Computed values

compound & space group & theory & remark & heat of formation [eV per atom] & experiment \\
\hline
ordered CaZn$_{1.5}$Cd$_{0.5}$GaAl & C2, monoclinic & r²SCAN+D3(BJ)-ATM & doubtful: it includes the strain energy of another functional's geometry & -0.34 & - \\
Ti$_{4}$Ir$_{3}$PtGe$_{4}$ & P$\bar{4}$3m, cubic & PET-OMAD-S (machine-learned potential) & - & -0.73 & - \\
KLuSe$_{2}$ & P$\bar{3}$m1, trigonal & rev-vdW-DF2 & - & -1.73 & - \\
MgZnS2 & R3m & DFT (LDA) & - & -1.19 & - \\
LiSnAs & P3m1, trigonal & hybrid DFT (HSE06) & doubtful: it includes the strain energy of another functional's geometry & -0.35 & - \\
Mo3SiGe5 & C2 & DFT (r2SCAN) & - & -0.10 & - \\
In2BN2P & Imm2 & DFT-PBEsol & - & -0.17 & - \\
KGaGe & P6$_{3}$/mmc, hexagonal & PET-MAD-S 1.6+D3(BJ) (machine-learned potential) & - & -0.29 & - \\
MgLaNi$_{2}$Zn$_{2}$ & P$\bar{3}$m1, trigonal & rSCAN & doubtful: it includes the strain energy of another functional's geometry & -0.29 & - \\
AgCuHgSnTe$_{4}$ & I$\bar{4}$, tetragonal & r²SCAN+rVV10+SOC & - & -0.16 & - \\
Cu$_{3}$Al & P6$_{3}$/mmc, hexagonal & vdW-DF3-opt2 & doubtful: it includes the strain energy of another functional's geometry & -0.19 & Cu3Al (phase not stated): formation enthalpy -16.8 kcal/mol (298 K) \\
Cs$_{2}$SrOsO$_{6}$ & Fm$\bar{3}$m, cubic & r²SCAN+D3(BJ) & - & -1.89 & - \\